Calculated properties

- alpha-Al$_{2}$O$_{3}$, native oxygen interstitial, charge -1, spin 1/2, about C2 symmetry, nucleus: Al with 6 O at 1.84 to 2.06 Å, 1.84 Å from the atom with the most spin, mean of 2 alike: HSE06 (remark: this charge is never the stable one; the isotropic part lacks core polarization) aluminum-27 A-tensor principal value closest to zero -11.2 MHz, intermediate-magnitude principal value of the ²⁷Al hyperfine tensor -13.2 MHz, largest-magnitude principal value of the ²⁷Al hyperfine tensor -13.8 MHz